First-principles data

* Si-H bond of Si(OSiH3)(SiH3)2-H, a model cluster for native silicon oxide, oxidized by aqueous ClO⁻, multistep oxidation in 1 M etchant with 3 extra explicit solvent waters: ωB97M-V/SMD//B3LYP-D4 (remark: this method missed its lab check; the change with temperature is unreliable; only the oxidant's O transfer was searched, and its Cl transfer may be much faster) Gibbs energy of activation at 80 °C taken as the largest increase from the reactants or any preceding minimum 76.5 kJ mol⁻¹, log10 of the reaction rate per bond in 1/s from the Eyring equation at 80 °C with 1 M etchant 1.5
* a shorted capacitor of monoclinic (P21/c) Hf0.5Zr0.5O2 (001) between Ta-ended TaN(111) electrodes, 8 cation planes thick, ordered alloy, clamped to the polar phase's lattice, twofold axis a along the polar phase's long axis, rock-salt TaN strained to fit the film, abrupt single-domain model: r2SCAN+rVV10 (remark: not checked against measurements) P⊥ (E = 0, mid-film structure, vs. cubic fluorite) 0.0 μC/cm², electric flux density D at mid-thickness of the film 0.0 μC/cm², perpendicular strain ε⊥ at the centre of the film, measured from bulk with the same in-plane lattice 0.1 %
* vacuum-separated HfO2 (112) slab containing 8 cation planes and constructed from the tetragonal structure (space group P42/nmc), 1 adsorbed NH3 per face per 36 Å² surface unit cell, indices based on a 3.6 × 3.6 × 5.2 Å unit cell: r2SCAN+rVV10 (remark: not checked against measurements; it may have no barrier to the lower form; sensitive to the arrangement of H; only metastable) relative change in interlayer spacing from the bulk value for cation layers 1 and 2 (layer 1 at the face with the higher vacuum level) -9.5 %, relative change in interlayer spacing from the bulk value for cation layers 2 and 3 (layer 1 at the face with the higher vacuum level) 4.5 %, relative change in interlayer spacing from the bulk value for cation layers 3 and 4 (layer 1 at the face with the higher vacuum level) -0.4 %, relative change in interlayer spacing from the bulk value for cation layers 4 and 5 (layer 1 at the face with the higher vacuum level) 0.9 %, relative change in interlayer spacing from the bulk value for cation layers 5 and 6 (layer 1 at the face with the higher vacuum level) 0.0 %, relative change in interlayer spacing from the bulk value for cation layers 6 and 7 (layer 1 at the face with the higher vacuum level) 4.9 %
* non-crystalline In–Ga–Zn oxide with [In]:[Ga]:[Zn] = 1:2:1, O atom (bonded to 1 In, 2 Ga and 1 Zn; 3.47 Å from the defect) at interstitial H (charge +1; as a hydroxyl; nearest metals Ga at 2.4 Å, Zn at 2.6 Å, Ga at 2.7 Å, Ga at 3.3 Å and In at 3.4 Å): HSE06 on r2SCAN geometries (remark: such values missed their lab check; a learned potential made the glass) NQCC C_Q for ¹⁷O 2.80 MHz
* bare Ti(0001) surface, reaction CoCp(CO)2 → Co(C5H5)(CO)* + CO* (dissociative adsorption), 1.19 nm² slab cell: rev-vdW-DF2//r2SCAN+rVV10 (remark: not checked against measurements; its electronic state is in doubt; r2SCAN+rVV10's magnetism here may be an artefact) ΔE_rxn from the separated reactants to the product -6.91 eV, reaction energy for the lowest-energy site found, from separated reactants to product -7.54 eV
* transfer of one chlorine atom from CoCl2* to the surface, leaving CoCl*, on CoSi(100) (Co/Si-terminated, 3.4 preadsorbed N(CH3)2/nm²), simulation cell of 1.17 nm² in the surface plane: RPBE//rev-vdW-DF2 activation barrier relative to the adsorbed reactant 0.37 eV, reverse barrier referenced to the products adsorbed separately 1.10 eV, energy of the activated complex relative to the reactant in the gas phase -1.14 eV, ETS(covered) − ETS(clean), both relative to the gas phase 0.96 eV
* Na at an Ni site in a-Ni55W45, avg. over sites: r2SCAN (remark: not checked against measurements; a learned potential made the glass; only 1 site gave a value; sites were chosen for an easy hop of the host's atom) impurity–vacancy binding energy with a neighboring V_Ni (positive values mean attraction) -0.56 eV
* interstitial O near the interface of amorphous Al2O3 on amorphous InGaZnO4, 0.9 Å into the amorphous Al2O3 from interface 2, bonded to 2 O at charge +2, bonded to 3 Al at charge -2: HISS (remark: one site in one model; a metastable level in HSE06; the same calculation in HSE06 missed its lab check) Fermi level above the amorphous InGaZnO4 VBM at which charge states -1 and -2 have equal formation energy 2.38 eV
* Al2MgO4 spinel, Gd-on-Al substitution (Gd_Al), Δμi = 0 for all elements, relative to the elemental phases: r2SCAN with HSE06 band edges (remark: not converged with the cell's size; the guest's 4f shell is frozen; not checked against measurements) E_form (EF at midgap) 1.68 eV, most stable charge state with the Fermi level at midgap 0.00 e
* otherwise H-saturated 4H-SiC(11-20), reaction N2(g) → N2* (addition to dangling bonds; one N atom bonds to each site) at two top atoms that face each other across a trough (bare Si and bare C), 1.07 nm² slab cell: RPBE//r2SCAN+rVV10 (remark: not checked against measurements) ΔE_rxn from the separated reactants to the product 0.08 eV
* bare Al(111) surface, surface Al atom (bonded to 6 Al, and to N of the adsorbate; 0.6 Å above the adsorbate-free surface's top heavy atom; one of 2 alike) beside intact adsorbed Sn(NMe2)4, adsorbate coverage of 0.91 per nm²: r2SCAN+rVV10 (remark: partly dissociated, with a bond stretched by over 18%; at best metastable, as a reacted form is lower) d_min(Al–Al) 2.83 Å, longest Al–Al bond length 2.93 Å, surface–adsorbate Al–N bond length 1.94 Å
* splitting of H2* into 2 H* on Si-terminated tetragonal WSi2(112) with Cl precoverage of 9.6 per nm², simulation cell of 1.24 nm² in the surface plane: harmonic transition-state theory on RPBE//rev-vdW-DF2 (remark: a stray imaginary mode, so a lower structure may lie near; the surface itself rearranges; the layer rearranges into a lower form than its reference; the barrier may be far too high, as the path may not begin at the reactant's lowest pose; the saddle has no imaginary mode on a rigid slab; counts from the reactant's rearranged layer; the search may have missed a lower arrangement of the layer; may include a further rebuilding of the surface; DFT didn't follow the whole path) log10(kf/s⁻¹) at 200 °C -0.7, log10(kf/s⁻¹) at 300 °C 1.1, log10(kf/s⁻¹) at 400 °C 2.3
* dissociation of adsorbed SiHCl3 into adsorbed SiHCl2 and Cl on the Si/Ti-terminated Ti5Si3(0001) surface: r2SCAN+rVV10//rev-vdW-DF2 (remark: the same calculation in rev-vdW-DF2 missed its lab check; the saddle has no imaginary mode on a rigid slab; run without spin, with rev-vdW-DF2's change with spin added; the program warned about an electronic state; the barrier may be too low, as DFT didn't follow the whole path; it probably has a faster way to split) energy of the activated complex relative to the reactant in the gas phase -2.57 eV
* transition state for the gas-phase protolysis reaction SiHFI2 + HF → SiF2I2 + H2, singlet-state reaction: ωB97X-D3(BJ) forming-bond distance r(H–H) 0.99 Å, Mayer bond order for the newly forming hydrogen–hydrogen bond 0.41
* fragmentation of adsorbed Ni(CO)2 into Ni(CO) and CO adspecies on Al-terminated NiAl(100): r2SCAN+rVV10//rev-vdW-DF2 (remark: the same calculation in rev-vdW-DF2 missed its lab check) activation barrier relative to the adsorbed reactant 0.92 eV
* GaAs (F-43m) with Sn on 3.12% of the As sites (6.9×10²⁰ cm⁻³), periodic array of neutral dopants, at the undoped r2SCAN lattice: r2SCAN (remark: not checked against measurements) computed strain-only band gap change ΔEg on doping -0.069 eV